Calculated properties

1. ordered Ga0.5Al0.5Sb (No. 160), +2.4% biaxial strain in the (0001) plane: MS0 E_strained − E_unstrained 12.46 meV/atom, half-trace of the in-plane stress tensor (compression negative) 2.596 GPa
2. Rh2Ni3 (Immm): DFT-r2SCAN lattice parameter along the a axis 2.607 angstrom, b 3.604 angstrom, c-axis length 12.87 angstrom, ρ 10.49 g cm⁻³, mean distance to the closest neighbouring atom 2.537 angstrom, shortest Ni nearest-neighbour distance 2.526 angstrom